Computed values

β-silicon nitride, hydrogen-germanium pair (H(i)–Ge(Si)), total magnetic moment 0 μB for q = +1 and 1 μB for q = 0 by DD-r2SCAN (remark: it has rearranged away from the named sites; one charge is never the lowest (negative U); from an extrapolated curve; such values missed their lab check) → relaxation energy (charge 0, from the geometry of charge +1) 3.48 eV
wurtzite gallium nitride in P6_3mc, #186, germanium-iron pair (Ge(Ga)–Fe(Ga)), charge +1, spin 5/2, about Cs symmetry, nucleus: Ga with 4 N at 1.95 Å, 3.19 Å from the atom with the most spin by PBEsol on HSE06 geometries (remark: the isotropic part lacks core polarization) → isotropic ⁶⁹Ga hyperfine coupling a 8.58 MHz, axial ⁶⁹Ga hyperfine coupling b (A∥ = a + 2b) 1.49 MHz
fcc gold, indium-vacancy complex (V(Au)–In(Au)), most stable configuration on the diffusion path by DFT (r2SCAN) (remark: a rival form or path lies close; the same calculation in PBEsol missed its lab check) → relaxation volume -4.5 Å³
hydroxylated (-111) surface of monoclinic HfO2 (2.3 terminal OH/nm², 2.3 bridging OH/nm², 2.3 H2O/nm²), surface Hf atom (bonded to 6 O, and to F of the adsorbate; 2.7 Å below the adsorbate-free surface's top heavy atom; one of 2 alike) beside reacted hexafluorobutadiene (split into F (on Hf) and C4F5 (on O)), adsorbate coverage of 0.76 per nm² by PBEsol ΔSCF on r2SCAN+rVV10 geometries (remark: its lab check passed, but had no case like this; its calibration, in a metal, may not carry over; other products may be lower; less sure for a transition metal in a compound) → core-level Hf 4f7/2 binding energy (from the vacuum level of the adsorbate-free surface, calibrated to one measured line) 20.60 eV
H_i in a-In-W-O (In:W = 5:1), mean across samples, EF at CBM, reservoir ½H2 by HSE06 (relaxed in HSE06) (remark: a learned potential made the glass; not checked against measurements; single trapped electrons weren't searched, and may be lower in hybrids) → formation energy at the most stable site (charge +1) -0.89 eV, formation energy at the most stable site (charge -1, counting only the hydride at -1) 0.39 eV
substitutional Ag on the Mo site in freestanding 2H-MoTe2 monolayer by rev-vdW-DF2 (remark: such values missed their lab check) → transition level above valence band (-1/-2) 1.31 eV, transition level below conduction band (-1/-2) -0.20 eV, transition level relative to the vacuum level (-1/-2) -3.77 eV
monoclinic ZrO2 in P21/c, Ag on Zr's site, charge -2, spin 1/2, about C1 symmetry, nucleus: Zr with 7 O at 1.97 to 2.28 Å, 3.84 Å from the atom with the most spin by r2SCAN on HSE06 geometries → net spin on the atom (in its Voronoi cell) 0.009 electrons
β-silicon carbide, silicon-site molybdenum (Mo(Si)), 3C, q=0, S=1, ≈Td by PBEsol on HSE06 geometries → net spin on all the C atoms 0.28 electrons, net spin on all the Mo atoms 1.38 electrons, net spin on all the Si atoms 0.34 electrons
a free-standing (101) film of 8 cation layers cut from polar orthorhombic (Pca21) Hf0.5Zr0.5O2, polar axis c, Hf and Zr in alternate planes, with 3 HCl taken up on each face per 37 Å² cell by r2SCAN+rVV10 (remark: not checked against measurements; it may have no barrier to the lower form; only metastable) → effective coordination number in cation layer 1 (counted from the polarization's positive face) 6.3, effective coordination number in cation layer 2 (counted from the polarization's positive face) 6.5, effective coordination number in cation layer 3 (counted from the polarization's positive face) 6.3, effective coordination number in cation layer 4 (counted from the polarization's positive face) 6.5, effective coordination number in cation layer 5 (counted from the polarization's positive face) 6.6, effective coordination number in cation layer 6 (counted from the polarization's positive face) 6.3
amorphous Ta2O5 bearing 4.7 OH groups per square nanometer, O atom (in C9H21O3Ti; bonded to C and Ti; accepting an H bond from O; one of 3 alike) of the adsorbed product of the step O-H* + Ti(OiPr)4 → O-Ti(OiPr)3* + iPrOH, adsorbate coverage of 0.79 per nm² by r2SCAN ΔSCF on r2SCAN+rVV10 geometries (remark: its lab check passed, but had no case like this; one small patch, and a learned potential made the glass; the surface is metastable, as it has a lower form; the product may have lower forms) → core-level O 1s binding energy (from the vacuum level of the adsorbate-free surface, calibrated to one measured line) 535.75 eV, core-level O 1s binding-energy shift (relative to the substrate's own line) 0.52 eV, initial-state part of the O 1s shift (relative to the substrate's own line) 0.08 eV, final-state (screening) part of the O 1s shift (relative to the substrate's own line) 0.44 eV
nickel monoaluminide (NiAl) in Pm-3m, #221, freestanding NW (wire axis ∥ [100], D = 2.33 nm), 104-atom Al52Ni52 repeat unit by DFT (r2SCAN) → mean change in bond length on relaxing from the ideal cut -0.5 %, largest distance between nuclei across the wire 22.8 Å
InP in F-43m, P vacancy at the In core of the perfect 60° dislocation, Burgers vector 1/2⟨110⟩, line along ⟨110⟩, glide plane (111), core structure: glide set, with a 5/7 ring and a single period, one defect per 16.7 Å of line by HSE06 on r2SCAN geometries (remark: the same calculation in r2SCAN missed its lab check in Si; includes the potential of a charged line, which depends on the cell) → binding energy to the dislocation (positive if they attract, charge +1) 1.02 eV, binding energy to the dislocation (positive if they attract, charge -1) 1.78 eV
bare buckled-dimer Si(100)-p(2×2) surface, band of the skeletal bend at N bonded to two C, Hf and Si (mixed with the skeletal bend at Si bonded to N and three Si; Hf-N stretch of N bonded to two C, Hf and Si; one mode per cell) at the reacting site after the step HfCp(NMe2)3 → Hf(C5H5)(NMe2)2* + NMe2*, lateral cell size 1.2 nm² by rev-vdW-DF2 (remark: not checked against measurements; the product may have lower forms) → infrared intensity (per cell, field normal to the surface) 0.3 km/mol
bixbyite In2O3 in Ia-3, Ga on In's site next to interstitial F, charge 0, spin 1/2, on the In site with 6 O at a mean 2.18 Å, about C1 symmetry, nucleus: In with 6 O at 2.12 to 2.32 Å, 2.32 Å from the atom with the most spin by r2SCAN on HSE06 geometries → quadrupole coupling eQVzz/h of ¹¹⁵In -128 MHz, net spin on the atom (in its Voronoi cell) -0.004 electrons
a-InZnO (In:Zn = 1:2), In atom (bonded to 6 O; 3.30 Å from the defect) at interstitial H (charge -1; as H on metal; nearest metals Zn at 1.6 Å, Zn at 1.7 Å, Zn at 3.2 Å, Zn at 3.2 Å and Zn at 3.2 Å) by LAK on r2SCAN geometries (remark: such values missed their lab check, which had only other elements; a learned potential made the glass; usually not the lowest form at this charge) → quadrupole coupling C_Q of ¹¹⁵In 122 MHz
zinc-blende gallium phosphide in F-43m, #216, gallium-site hafnium (Hf(Ga)), lowest-energy configuration for each charge state by DFT (r2SCAN) (remark: not checked against measurements) → relaxation volume (charge +1, Fermi level at the valence band top) 13.0 Å³, relaxation volume (charge +1, Fermi level at the conduction band bottom) 10.0 Å³, slope of the formation energy with tensile biaxial strain in the (001) plane (charge +1, Fermi level at the valence band top) -82 meV/%, slope of the formation energy with tensile strain under uniaxial stress along [110] (charge +1, Fermi level at the valence band top) -40 meV/%
CoSi2 in Fm-3m, randomly placed Sn atoms on Si sites, 5.8 per 100 lattice sites, or 9% of the Si sites by DFT (PBEsol) → shortest distance from Sn to the nearest Sn 2.80 Å, shortest distance from Sn to the nearest Co 2.38 Å, shortest distance from Sn to the nearest Si 2.67 Å, shortest distance from Co to the nearest Co 3.47 Å, shortest distance from Co to the nearest Si 2.20 Å, shortest distance from Si to the nearest Si 2.55 Å
reaction AlH2(Cp)* → AlH(Cp)* + H* on Al-terminated Ni2Al3(10-11) by RPBE//rev-vdW-DF2 (remark: this method puts whole depositions too far uphill; an adsorbate's ring lies on the surface, and has nearly left its metal) → reaction energy (each species adsorbed separately) -0.33 eV
Ge(110):F with one F per top Ge, etch step (*Ge)GeF3 + Br(g) → *Ge• + GeBrF3(g) (Br• breaking the last Ge-Ge back bond; once the site has reacted with 2 F2), lateral cell area of 1.36 nm² by RPBE//r2SCAN+rVV10 (remark: r2SCAN+rVV10 missed its lab check on barriers; semilocal DFT tends to lower or remove radicals' barriers) → activation barrier (from the adsorbed state) 0.36 eV
Ir(CH2CHCH2)3(ads) → Ir(CH2CHCH2)2(CH2CCH2)(ads) + H(ads) on Ir(111) at an O precoverage of 7.4 nm⁻², simulation cell of 1.61 nm² in the surface plane by harmonic transition-state theory on optB88-vdW//rev-vdW-DF2 (remark: the same calculation in rev-vdW-DF2 missed its lab check on clean surfaces' barriers; the barrier may be far too high, as the path may not begin at the reactant's lowest pose; may be too fast, as any rise to the separated fragments isn't counted) → log10 of the forward rate constant in s⁻¹ (200 °C) 5.6, log10 of the forward rate constant in s⁻¹ (300 °C) 7.0, log10 of the forward rate constant in s⁻¹ (400 °C) 7.9
W on Si's site near the interface of pseudomorphic Si0.75Ge0.25 on Si(001), 2.0 Å deep on the Si side of interface 1, 4 Si bonds at the site by hybrid DFT (HSE06) (remark: one site in one model) → vertical level above valence band of Si0.75Ge0.25 (charge -1 to 0) 0.74 eV, relaxation energy after the vertical transition (charge -1 to 0) 0.05 eV, mass-weighted displacement ΔQ between the charge states (0/-1) 0.6 amu^½ Å
MgZnO2, Pmc2₁ phase, with 6.25% of Mg replaced by W (1.3 × 10^21 cm^-3), ordered alloy host, neutral periodic dopants, undoped r2SCAN lattice kept, Wyckoff site symmetry m, no SOC by HSE06 on r2SCAN geometries (remark: not checked against measurements; another form is close in energy, and other methods may prefer it; one dopant per cell can't show mixed charge states) → number of free carriers per dopant in the host's bands 0.00
β-ZrF4(100) with one added ZrF4 unit, reaction Zr* + F* + HI(g) → ZrI* + HF(g) at the added Zr atom (originally bonded to 6 F), lateral cell area of 1.54 nm² by r2SCAN+rVV10 (remark: not checked against measurements) → reaction energy of the ligand's uptake 0.39 eV
wurtzite ZnO in P63mc, Pt on Zn's site, charge -1, 1 unpaired electron, Pt relaxed off the site, no free-carrier scattering, 1e20 defects/cm³, 300 K, relaxation-time approximation by r2SCAN + T-matrix and Boltzmann transport (remark: this method missed its lab check on dopants that give free carriers; the defect's scattering is probably a little low; leaves out scattering by the defect's spin or reorientation) → phonon frequency (below which 50% of the heat is carried) 2.9 THz, phonon mean free path (below which 50% of the heat is carried) 22 nm